Crystal  System  Theory  Ga–O(carboxy) WBI  Wiberg bond index between Ga and the ring N of the ligand  Ga–N(amino) WBI  Smallest Wiberg bond order among the Ga–OH2 bonds  Highest WBI among the Ga–H2O bonds
aqueous [Ga(C6H8N3O2)(H2O)3]²⁺ ion  octahedral, singlet, ligand bound by 1 amine N, 1 carboxyl O and 1 ring N, protonated at ring N; ligand, in any protonation state: L-histidinate  ωB97M-V/SMD//B3LYP-D4 with no outer waters  0.45  0.48  0.43  0.36  0.38